Calculated properties

| compound | system | functional | remark | result |
|---|---|---|---|---|
| CH2CCHC adsorbed on Ir(111) | - | rev-vdW-DF2 | - | q_Bader(ads) -0.54 e; ΔΦ upon adsorption (1 adsorbate per 1.03 nm²) -0.62 eV; ω_max of the adsorbate (harmonic) 3039 1/cm |
| Al1 N1 | substitutional Si on the N site, charge 0, spin 1/2, about C1 symmetry, nucleus: Al with 3 N at 1.86 to 1.89 Å and 1 Si at 2.27 Å, 2.27 Å from the atom with the most spin | HSE06 | - | ²⁷Al nuclear quadrupole coupling constant (NQCC) 6.10 MHz; nuclear quadrupole coupling asymmetry η 0.52; N↑ − N↓ in the atom's Voronoi cell 0.122 electrons; integrated s spin density inside the atomic PAW sphere 0.013 electrons; PAW-sphere p spin population of the atom 0.042 electrons; d-orbital spin population in the atom's PAW sphere 0.014 electrons |
| amorphous InGaZnO4 | Ga atom (bonded to 4 O; 3.71 Å from the defect) at an O vacancy holding two H (charge +2; as one H on metal and a hydroxyl; the missing O was bonded to 3 In and 1 Ga; nearest metals In at 2.1 Å, In at 2.2 Å, Ga at 2.3 Å, In at 2.4 Å and Ga at 3.4 Å) | LAK on r2SCAN geometries | such values missed their lab check; a learned potential made the glass | ⁷¹Ga quadrupolar coupling constant C_Q -19.0 MHz |
| the gas-phase dissociation PhPO3H2 → Ph + PO(OH)2 | parent molecule: phenylphosphonic acid | B2GP-PLYP-D3(BJ)//ωB97X-D3(BJ) | not checked against measurements | bond dissociation energy (BDE) at 0 K 4.37 eV |
| 6-atom aluminum nucleus on the surface of monolayer WS2 | lowest form found, unreacted with the surface | HSE06+D3(BJ)//r2SCAN+rVV10 | the same calculation in r2SCAN+rVV10 missed its lab check; a larger cell may hold a lower, longer shape; the program warned about an electronic state | energy released per atom when isolated adatoms aggregate into the cluster (positive if exothermic) 1.15 eV |
| Si | Cl in an interstitial position, charge +1, no free-carrier scattering | HSE06 (partly with r2SCAN force constants) + T-matrix and Boltzmann transport | the same calculation in r2SCAN missed its lab check on dopants that give free carriers; from a small supercell, whose images affect the defect strongly; rough, as an atom is too loosely held to be harmonic | defect density threshold for 10% suppression of κph at T = 300 K 1e+19 per cm³; defect density threshold for 50% suppression of κph at T = 300 K 1.6e+20 per cm³ |
| amorphous GaZnO_x (Ga/Zn = 1/5) | Zn atom (bonded to 4 O; 3.84 Å from the defect) (the higher in coupling of 2 such) at an O vacancy holding two H (charge +2; as one H on metal and a hydroxyl; the missing O was bonded to 4 Zn; nearest metals Zn at 2.1 Å, Zn at 2.2 Å, Zn at 2.3 Å, Zn at 2.8 Å and Zn at 3.7 Å) | HSE06 on r2SCAN geometries | such values missed their lab check; a learned potential made the glass; the sign means little, as η is near 1 | nuclear quadrupole coupling constant C_Q of ⁶⁷Zn 30.5 MHz |
| isolated neutral Cs–Re atom pair | lowest electronic state found, relative to the separate atoms | scalar-relativistic Hartree-Fock | not checked against measurements | pair interaction energy at an interatomic distance of 0.4 Å 8712.3 eV; pair interaction energy at an interatomic distance of 0.45 Å 6042.9 eV; pair interaction energy at an interatomic distance of 0.5 Å 4344.5 eV; pair interaction energy at an interatomic distance of 0.6 Å 2414.8 eV; pair interaction energy at an interatomic distance of 0.7 Å 1400.0 eV; pair interaction energy at an interatomic distance of 0.8 Å 838.3 eV |